Simulation summary

monoclinic In₆Ga₆P₉Sb₂As (space group Pm) | PBE+D3(BJ) (remark: doubtful: it includes the strain energy of another functional's geometry) | formation energy referenced to the Pmm2 phases of In₂Ga₂P₃As and In₂Ga₂P₃Sb 2.339 meV per atom